Simulation summary

Within r2SCAN+rVV10, CsCuSnSe₃ (C2/c) is found to have a bulk modulus of 28 GPa.